Simulation summary

crystal; space group; case; functional; remark; result
3C-GaP; -; Cl_{P}, charge +2, atom: P with 4 Ga at 2.31 to 2.39 Å, 3.9 Å from the defect; PBEsol ΔSCF on r2SCAN geometries; such values missed their lab check, which had only other elements; P 2p core-level shift relative to the perfect crystal 0.63 eV
Si2N2O; Cmc21; C on N's site next to P on Si's site, charge 0, atom: P with 1 O at 1.60 Å, 1 C at 1.65 Å and 2 N at 1.67 to 1.68 Å, part of the defect; PBEsol ΔSCF on r2SCAN geometries; such values missed their lab check, which had only other elements; P 2p BE shift referenced to the phosphorus-on-silicon defect with charge +1 -1.81 eV
low quartz (SiO2); -; P_{O}, charge -1, atom: P with 2 Si at 2.09 to 2.10 Å, part of the defect; r2SCAN ΔSCF; such values missed their lab check, which had only other elements; "P 2p BE shift referenced to the phosphorus-on-silicon defect with charge +1 -10.75 eV; initial-state contribution to the P 2p core-level shift relative to substitutional P on the Si site in charge state +1 -9.62 eV; final-state component of the P 2p CLS (vs. P_Si with q = +1) -1.13 eV"
β-Si3N4; P63/m; nearest-neighbor C_{N}–P_{Si} pair, charge 0, on the N site with 3 Si at 1.73 to 1.74 Å, atom: P with 1 C at 1.66 Å and 3 N at 1.69 Å, part of the defect; r2SCAN ΔSCF; such values missed their lab check, which had only other elements; "P 2p BE shift referenced to the phosphorus-on-silicon defect with charge +1 -1.61 eV; initial-state contribution to the P 2p core-level shift relative to substitutional P on the Si site in charge state +1 -1.51 eV; final-state component of the P 2p CLS (vs. P_Si with q = +1) -0.10 eV"
HfO2 on In-terminated InP(001); -; "P atom (bonded to 3 In at 2.51 to 2.54 Å; 2.0 Å into the InP from the interface) in a stack"; HSE06 ΔSCF; "atoms' shifts narrowly missed their lab check; one small model of the interface"; P 2p XPS peak shift toward higher binding energy from the average position inside the InP -0.42 eV
zinc-blende InP; -; P_{In}, charge 0, atom: P with 3 In at 2.52 Å, 2.3 Å from the defect; PBEsol ΔSCF on r2SCAN geometries; "such values missed their lab check, which had only other elements; one k-point can split like atoms by about 0.3 eV"; P 2p core-level shift relative to the perfect crystal -0.54 eV
4H-SiC; -; nearest-neighbor P_{Si}–N_{i} pair, 4H polytype, charge 0, on the Si site with 4 C at 1.89 to 1.90 Å, atom: P with 1 N at 1.57 Å and 3 C at 1.79 to 1.81 Å, part of the defect; HSE06 ΔSCF on r2SCAN geometries; such values missed their lab check, which had only other elements; P 2p BE shift referenced to the phosphorus-on-silicon defect with charge +1 -0.84 eV
ZB GaAs; -; P_{Ga}, charge +2, atom: P with 4 As at 2.38 Å, part of the defect; r2SCAN ΔSCF; "such values missed their lab check, which had only other elements; the reference defect: metastable, as the same atoms form a lower defect; one k-point can split like atoms by about 0.3 eV; less sure, as charge may have moved towards the hole"; "P 2p BE shift referenced to the phosphorus-on-gallium defect with charge 0 1.83 eV; final-state component of the P 2p CLS (vs. P_Ga with q = 0) -0.07 eV"
wurtzite GaN; P63mc; nearest-neighbor B_{Ga}–P_{N} pair, charge 0, atom: P with 1 B at 1.96 Å and 3 Ga at 2.23 Å, part of the defect; PBEsol ΔSCF on r2SCAN geometries; such values missed their lab check, which had only other elements; P 2p BE shift referenced to the phosphorus-on-gallium defect with charge +2 -5.61 eV
zinc-blende Si0.5Ge0.5; F-43m; P_{Si}, an ordered alloy, charge +1, atom: P with 4 Ge at 2.41 Å, part of the defect; r2SCAN ΔSCF; "such values missed their lab check, which had only other elements; metastable, as the same atoms form a lower defect; one k-point can split like atoms by about 0.3 eV"; "P 2p BE shift referenced to the phosphorus-on-germanium defect with charge +1 -0.27 eV; initial-state contribution to the P 2p core-level shift relative to substitutional P on the Ge site in charge state +1 -0.09 eV; final-state component of the P 2p CLS (vs. P_Ge with q = +1) -0.18 eV"
wurtzite AlN; P63mc; P on Al's site, charge -2, atom: P with 2 N at 1.84 to 1.85 Å and 2 Al at 2.54 Å, part of the defect; PBEsol ΔSCF on r2SCAN geometries; such values missed their lab check, which had only other elements; P 2p BE shift referenced to the phosphorus-on-aluminum defect with charge +2 -6.22 eV
Al2O3 on InP(001) with In termination; -; "P atom (bonded to 4 In at 2.55 to 2.56 Å; 8.0 Å into the InP from the interface) in a stack"; r2SCAN ΔSCF on HSE06 geometries; "atoms' shifts narrowly missed their lab check; one small model of the interface"; P 2p XPS peak shift toward higher binding energy from the average position inside the InP 0.02 eV
diamond-cubic Ge; Fd-3m; P on Ge's site next to a vacancy of Ge, at the measured lattice, charge -1, atom: P with 3 Ge at 2.38 Å, part of the defect; r2SCAN ΔSCF; "such values missed their lab check, which had only other elements; the ground state's spin is unsure; one k-point can split like atoms by about 0.3 eV"; "P 2p BE shift referenced to the phosphorus-on-germanium defect with charge +1 -1.30 eV; initial-state contribution to the P 2p core-level shift relative to substitutional P on the Ge site in charge state +1 -1.40 eV; final-state component of the P 2p CLS (vs. P_Ge with q = +1) 0.10 eV"